First-principles data

compound  symmetry  case  method  remark  result
Zn2AlSbSe2  Imm2  -  a fit to the RPA's screening (on r²SCAN's bands)  -  inverse range of the screening 1.18 Å⁻¹
Li7Co8GaC32O32  R3m  -  r²SCAN  -  density 1.78 g/cm³; cohesive energy 5.63 eV/atom
Mo3GaSi5(102) slab  Pnma  -  RPBE  -  adsorption energy of O by RPBE -0.72 eV; adsorption energy of C by RPBE 2.27 eV; adsorption energy of C less that of O by RPBE 3.00 eV
ordered Sr0.25Ca0.75Mn2O4  P2_1/m  -  r²SCAN+U  -  net magnetic moment 0.00 μB/atom
GaAl(NH3)Se3  P2_1  -  rev-vdW-DF2  -  calculated band gap of a free layer 0.94 eV
Mo2PS2  P63/mmc  -  r²SCAN  -  volume 17.4 Å³/atom
pyrochlore lutetium stannate(211) slab  -  -  r²SCAN  may be polar  surface energy 1.94 J/m2
NdMg5Ni  Cmcm  compare: mixture  BEEF-vdW  -  formation energy in BEEF-vdW -0.149 eV per atom; spread of the formation energy over BEEF-vdW's ensemble 0.036 eV per atom; spread of the energy above the mixture of its competing phases 6 meV per atom; share of the ensemble in which it lies below the mixture of its competing phases 81 %